Simulation summary

The 193Ir Mössbauer spectrum of BaIrIn6 [P4/mmm] was studied in DFT-r2SCAN, where its ΔEQ(Ir) equals 0.08 mm/s. Within DFT-r2SCAN, Ru₂FeZr₃ [No. 123] is found to have a mean spins by Hirshfeld partitioning (Fe) of 1.34 μB. Within HSE06+SOC, electrons in CaCuTeF [P4/nmm] is found to have a maximum PF/τ at room temperature of 19 ×10¹⁰ W/(m K² s), a maximum PF/τ at 600 K of 56 ×10¹⁰ W/(m K² s) and a maximum PF/τ at 900 K of 91 ×10¹⁰ W/(m K² s). MnTiS₃O₁₂ [No. 161] (at 300 K) was studied in r2SCAN+U, where its κL equals 2.0 W/(m K), its kL (no isotope scattering) equals 2.0 W/(m K), its κL at 100 nm grain size equals 1.7 W/(m K), its lattice thermal diffusivity αL equals 1.0 mm²/s and its heat-capacity-weighted relative anharmonic linewidth (% of phonon frequency) equals 2.8. Within DFT-HSE06, Bi₅Ge₂O₁₂ [No. 12] is found to have a max abs(m) in O atomic spheres of 0.15 Bohr magnetons and a max abs(m) in Bi atomic spheres of 0.11 Bohr magnetons. PtAuAl2 [P4mm] was studied in DFT-r2SCAN, where its EFG tensor eigenvalue Vzz for Pt equals -14.5 ×10²¹ V/m², its quadrupole asymmetry parameter for platinum equals 0.00, its EFG tensor eigenvalue Vzz for Au equals -17.8 ×10²¹ V/m², its quadrupole asymmetry parameter for gold equals 0.00, its Au NQCC (absolute value) equals 236 MHz and its highest pure quadrupole resonance frequency of gold equals 118 MHz. Within DFT-r2SCAN, CoRb₂Te₃O₁₂ [No. 166] is found to have a ΔE_hull of 0.0 meV atom⁻¹, a cohesive energy of 3.89 eV/atom, a D_calc of 5.38 g/cc and a ΔHf (incl. SOC) of -1.263 eV/atom. 197Au Mössbauer spectroscopy of Ga₄AuSe₇ [No. 31] was studied in r2SCAN+rVV10, where its ΔEQ(Au) equals 3.95 mm/s, its EFG tensor eigenvalue Vzz for Au equals 34.7 ×10²¹ V/m² and its quadrupole asymmetry parameter for gold equals 0.67. Within DFT-r2SCAN, TlBS₂ [No. 166] is found to have a hole-polaron mass m_pol of 3.2 m0. A vacancy on the Sb sublattice in Al₃InSb₄ [No. 215] was studied in DD-RSH-CAM (remark: further charges may be stable), where its E(+/-) - E_VBM equals 0.66 eV, its E_CBM - E(+/-) equals 0.88 eV, its E(-/3-) - E_VBM equals 1.43 eV and its E_CBM - E(-/3-) equals 0.11 eV. MnTiAs [No. 189] was studied in r2SCAN+SOC, where its magnetic anisotropy constant K equals 0.14 MJ/m³ and its magneto-crystalline anisotropy energy E_MCA equals 0.039 meV per magnetic atom. Within r2SCAN+SOC, Be₅Te₃Se₂ [No. 119] is found to have a Seebeck coefficient Sa of the undoped material at 900 K of -277 uV/K and an undoped c-axis Seebeck coefficient at 900 K of -289 uV/K. Within HSE06+SOC, holes in Sc₂Pd₂O₇ [No. 227] (remark: The holes are so heavy that they may hop rather than move in bands, which the calculation assumes) is found to have a thermopower at 600 K for a doping level of 1e+18 cm⁻³ of 912 uV/K, a thermopower at 600 K for a doping level of 1e+19 cm⁻³ of 714 uV/K, a thermopower at 600 K for a doping level of 1e+20 cm⁻³ of 516 uV/K and a thermopower at 600 K for a doping level of 1e+21 cm⁻³ of 318 uV/K. CoCO₅ [No. 1] was studied in r2SCAN+U+rVV10, where its electron effective mass equals 11.00 m0. Within r2SCAN with HSE06 band edges, Mo on the vanadium site in VBa₂N₃ [No. 64] (in the growth that favours it most) (remark: further charges may be stable) is found to have a defect formation energy of the 0 charge state for EF at the valence band edge of 0.40 eV. When Rb (Im-3m) is measured, the C11 is 2.96 GPa (cubic, single crystal, 170 K), the C12 is 2.5 GPa (bcc, 298 K) and the C44 is 1.7 GPa (bcc, 298 K). Within BEEF-vdW, Rb [No. 229] (remark: from a calculation that gave no moduli) is found to have a C11 of 3.2 GPa, a C12 of 2.7 GPa, a C13 of 2.7 GPa, a C33 of 3.2 GPa, a C44 of 1.9 GPa and a C66 of 1.9 GPa.